First-principles data

alpha-gallia in R3̄c, #167, F-on-O substitution, charge +1 / HSE06 (partly with r2SCAN force constants) + T-matrix (remark: not checked against measurements; the defect's scattering is probably a little low; a charged defect's resonance can depend on the cell's size) / lowest resonant phonon-scattering frequency (sharp or broad, from the scattering phase shifts): 6.7 THz
zinc blende aluminium phosphide in F4̄3m, #216, Sb-on-Al substitution, charge +2 / HSE06 (partly with r2SCAN force constants) + T-matrix (remark: not checked against measurements; the defect's scattering is probably a little low; a charged defect's resonance can depend on the cell's size) / lowest resonant phonon-scattering frequency (sharp or broad, from the scattering phase shifts): 2.9 THz